Simulation summary

ZnCd3O4 [P-43m], +1% biaxial strain in the (001) plane, other dimensions held | GGA-PBE | total energy per atom referenced to zero strain: 1.813 meV atom⁻¹ | average in-plane normal stress (+ tensile, − compressive): 2.006 GPa
Mn2PI [Cm], uniaxial strain ∥ [100]: -1% | GGA-PBE (remark: doubtful) | m_e*: 0.68 m_e